First-principles data

## first transition state in the aqueous cleavage of the Si-Si bond of Si(SiH3)2(OH)-SiH3 (a cluster model of silicon) by water (helped by NH3), 3 further explicit waters, etchant at 1 mol/L, direct path with no adduct; at this point: Si-O forms, Si-Si breaks and H transfer
B3LYP-D4/C-PCM results
length of the Si–Si bond to the leaving group: 2.505 Å
abs(ν_imag): 468 1/cm
length of the forming Si–O bond: 1.926 Å
bond angle between the attacking and departing groups: 177 deg